Co on Al's site in CuAu-ordered GaAlAs2 [P-4m2] (an ordered alloy) was studied in DD-RSH-CAM, where its distance from the Co atom to its nearest neighbour, As (charge 0) equals 2.46 Å, its displacement of the Co atom from the lattice site (charge 0) equals 0.00 Å, its distance from the Co atom to its nearest neighbour, As (charge -1) equals 2.47 Å and its displacement of the Co atom from the lattice site (charge -1) equals 0.01 Å.
Within r2SCAN+rVV10, Co on Al's site in In3AlAs4 [P-43m] (an ordered alloy) is found to have a distance from the Co atom to its nearest neighbour, As (charge -1) of 2.41 Å and a displacement of the Co atom from the lattice site (charge -1) of 0.00 Å.
Co on In's site in zinc-blende InAs [F-43m] was studied in DD-RSH-CAM (remark: this charge state isn't settled), where its distance from the Co atom to its nearest neighbour, As (charge -1) equals 2.51 Å and its displacement of the Co atom from the lattice site (charge -1) equals 0.05 Å.